{"compound": "Bi2O2S(100) surface", "space_group": "I4/mmm", "system": "7.6 Å slab", "method": "PBE+D3", "EA [eV]": 3.5}
{"compound": "TaVO5(010) surface", "space_group": "P21/m", "system": "9.3 Å slab", "method": "HSE", "EA [eV]": 4.8}
{"compound": "ordered PbS0.5Se0.5(11-20) surface", "space_group": "R-3m", "system": "4.2 Å slab", "method": "revPBE", "EA [eV]": 3.0}
{"compound": "β-KBiS2(11-20) surface", "system": "8.2 Å slab", "method": "LDA", "EA [eV]": 2.7}